{"compound": "Sc3C2Sb", "space_group": "No. 194", "system": "tungsten atom occupying a scandium lattice site (3-fold site), site fraction 1/18", "method": "optB88-vdW", "remark": "doubtful: the cells may differ in a second way, such as a distortion that only some of them made, so their differences needn't come from the stated change", "DOS near EF (about ±0.4 eV) [states/eV per atom]": 0.332}
{"compound": "InAgPdRh(110)", "space_group": "No. 216", "system": "slab thickness = 9.0 Å", "method": "PBEsol", "DOS near EF (about ±0.2 eV) [states/eV per atom]": 0.417}